1. amorphous In-Ga-Zn-O (In:Ga:Zn = 3:1:1), O atom (bonded to 1 In and 2 Ga at 1.81 to 2.17 Å), defect-free quenched configuration #7: r2SCAN with semicore states (remark: such values missed their lab check; a learned potential made the glass) quadrupole coupling C_Q of ¹⁷O 4.82 MHz